DFT results

Q: What does r²SCAN give for Y4CuZn3 (P4/mmm)?
A: The volume-normalised absorption cross-section of a small spherical particle in water over 400–700 nm is 18 μm²/μm³ and the volume-normalised absorption cross-section of a small spherical particle in water over 700–1350 nm is 8.0 μm²/μm³.

Q: What does r²SCAN give for Cu6Zn5 (Immm)?
A: The reflectivity at 450 nm is 53 %, the reflectivity at 550 nm is 71 %, the reflectivity at 633 nm is 80 % and the reflectivity at 650 nm is 81 %.

Q: What does HSE06 give for Li2US3 (C2/m)?
A: The computed direct band gap is 2.29 eV.

Q: What does r²SCAN give for Zn5Ga4Al2 (C2/m)?
A: The plasma frequency ω_p is 6.95 eV, the Fermi velocity v_F (rms) is 10.0 ×10⁵ m/s, the interconnect figure of merit ρλ is 11.0 ×10⁻¹⁶ Ω m², the min. plasma freq. is 6.11 eV, the Drude plasma energy (maximum over directions) is 7.48 eV and the product of bulk resistivity and mean free path (ρ_0λ) along the optimal axis is 9.98 ×10⁻¹⁶ Ω m².

Q: What does r²SCAN give for Cu2Cr3SbS8 (R-3m)?
A: The elastic constant C11 is 156 GPa, the elastic constant C12 is 59.9 GPa, the elastic constant C13 is 56.0 GPa, the elastic constant C33 is 180 GPa, the elastic constant C44 is 45.6 GPa and the elastic constant C14 is 7.6 GPa.

Q: What does r2SCAN+U give for Nb2VO6 (P42/mnm)?
A: The niobium 4d occupation number per atom is 2.5, the VBM-referenced center of mass of the occupied Nb 4d partial DOS is -6.31 eV, the vanadium 3d occupation number per atom is 3.3, the VBM-referenced center of mass of the occupied V 3d partial DOS is -1.42 eV, the oxygen 2p occupation number per atom is 4.9 and the VBM-referenced center of mass of the occupied O 2p partial DOS is -5.09 eV.

Q: What does r²SCAN give for MgIn6Ga (P4/mmm)?
A: The interband part of Im ε(ω) at a photon energy of 0.5 eV is 269, the interband part of Im ε(ω) at a photon energy of 0.75 eV is 132, the interband part of Im ε(ω) at a photon energy of 1 eV is 88, the interband part of Im ε(ω) at a photon energy of 1.25 eV is 57, the interband part of Im ε(ω) at a photon energy of 1.5 eV is 33 and the interband part of Im ε(ω) at a photon energy of 2 eV is 14.

Task: estimate the r2SCAN+U result for CeMn(AsO4)2 (I-4m2).
Answer: computed E_g 1.59 eV

Q: What does r²SCAN give for TiRuAl (Cmcm)?
A: The wavelength of the dip in R(λ) is 450 nm and the dip reflectance is 48 %.

Q: What does r2SCAN+U give for strontium cobalt vanadate (SrCo2V2O8) (I41cd)?
A: The density-of-states mass of conduction electrons is 9.0 m_0, the N_c at room temperature is 6.8e+20 cm⁻³, the E(next same-spin CB) − E(lowest CB) is 0.00 eV, the effective mass of holes is 14 m_0, the DOS effective mass m*_DOS (holes) is 11 m_0 and the 300 K effective density of valence-band states N_V is 9.7e+20 cm⁻³.

Q: What does r²SCAN give for K3ThF8 (Pm-3m)?
A: The D(E_F) with spin-orbit interaction is 1.21 per eV per atom.

Task: estimate the r2SCAN+rVV10 result for K3Ca2PaSe6 (C2/m).
Answer: E_form -1.88 eV atom⁻¹

Task: estimate the r2SCAN+rVV10 result for C16H16N4OS (P-1).
Answer: nearest-neighbour H–N distance 1.01 Å, nearest-neighbour C–H distance 1.08 Å, nearest-neighbour C–N distance 1.29 Å, nearest-neighbour C–O distance 1.36 Å, C–C nearest-neighbor distance 1.38 Å and nearest-neighbour C–S distance 1.68 Å

Task: estimate the r2SCAN+U result for Sr3CuFe2O9 (P-3m1).
Answer: atomic volume 11.3 Å^3/atom

Q: What does r²SCAN give for LaTc2C2 (Fddd)?
A: The wavelength of the dip in R(λ) is 470 nm and the dip reflectance is 43 %.

Task: estimate the r2SCAN+rVV10 result for KLi2AcSb2 (P-3m1).
Answer: E above hull 0.0 meV per atom, E_coh 3.24 eV atom⁻¹, crystallographic density D_x 4.84 g/cm3 and spin-orbit-corrected formation energy per atom -0.978 eV atom⁻¹